At the LDA level, Ti₂MoTl (space group P4/mmm) shows a theoretical band gap of 0.0 eV.